Calculated properties

(10-14) CoCl2, reaction Co(dmae)* + Cl* + Hdmae(g) → Co(dmae)2* + HCl(g) (dmae = 2-dimethylaminoethoxide) at a top Co atom (originally bonded to 5 Cl), lateral cell area of 1.49 nm²
functional: ωB97M-V//r2SCAN+rVV10
remark: not checked against measurements
reaction energy of the ligand uptake step: -0.36 eV